DFT results

NbS2, substitutional Bi impurity at the Nb site (Bi_{Nb}) in a sheet, 1 in 12
functional: PBEsol
lattice constant a: 3.402 Å
height between the outermost atoms: 3.190 Å
mean distance from the doped site to its 6 nearest neighbours: 2.651 Å
change in area per atom: 4.447 %

CaZn2Al2 (P4/nmm)
functional: r²SCAN
lattice constant a: 4.159 Å
lattice constant c: 11.11 Å
density: 3.887 g/cm³
mean distance to the nearest neighbour: 2.669 Å
shortest distance between two atoms: 2.498 Å

In3Au13 (P-6m2), substitutional Cd impurity at the In site (Cd_{In}) (site 1 of 2), 1 in 6
functional: r²SCAN
lattice constant a: 5.899 Å
lattice constant c: 9.632 Å
mean distance from the doped site to its 12 nearest neighbours: 2.947 Å
change in volume per atom: -0.241 %

AgNiSe3 (C2/m)
functional: r²SCAN
lattice constant a: 6.707 Å
lattice constant b: 11.69 Å
lattice constant c: 5.840 Å
density: 6.689 g/cm³
mean distance to the nearest neighbour: 2.454 Å
β of the conventional cell: 119.0 °

Au2Nb3 (I4/mmm), substitutional Pt impurity at the Nb site (Pt_{Nb}) (next to 2 Au and 12 Nb), 1 in 15
functional: r²SCAN
lattice constant a: 3.381 Å
lattice constant c: 15.34 Å
mean distance from the doped site to its 14 nearest neighbours: 3.028 Å
change in volume per atom: -0.868 %

Ru3Ta5 (P4/mmm), substitutional Hf impurity at the Ta site (Hf_{Ta}) (site 3 of 3), 1 in 20
functional: r²SCAN
lattice constant a: 3.174 Å
lattice constant c: 13.02 Å
mean distance from the doped site to its 14 nearest neighbours: 2.988 Å
change in volume per atom: 0.665 %

Cs2PdSb2 (C2/c), Cu substituting for Pd, 1 in 6
functional: r²SCAN
lattice constant a: 7.703 Å
lattice constant b: 15.18 Å
lattice constant c: 6.792 Å
mean distance from the doped site to its 4 nearest neighbours: 2.619 Å
change in volume per atom: -0.914 %

Ag7Co9 (P3m1), substitutional Ni impurity at the Co site (Ni_{Co}) (site 8 of 9), 3.7% Ni
functional: PBEsol
lattice constant a: 2.661 Å
lattice constant c: 34.66 Å
mean distance from the doped site to its 12 nearest neighbours: 2.612 Å
change in volume per atom: -0.198 %

SnPbTe2 (C2/m)
functional: PBEsol
lattice constant a: 7.794 Å
lattice constant b: 4.507 Å
lattice constant c: 22.06 Å
density: 7.471 g/cm³
mean distance to the nearest neighbour: 3.174 Å
mean distance from Te to its 6 nearest neighbours: 3.185 Å

Nb2TiMgO8 (C2), substitutional Ge impurity at the Nb site (Ge_{Nb}) (8-fold site), 1 in 4
functional: r²SCAN
lattice constant a: 6.330 Å
lattice constant b: 11.22 Å
lattice constant c: 4.847 Å
mean distance from the doped site to its 8 nearest neighbours: 2.208 Å
change in volume per atom: 3.168 %

InV4Nb (F-43m)
functional: r²SCAN
lattice constant a: 7.172 Å

In2Al5Sb7 (I-4m2)
functional: r²SCAN
lattice constant a: 4.439 Å
lattice constant c: 44.03 Å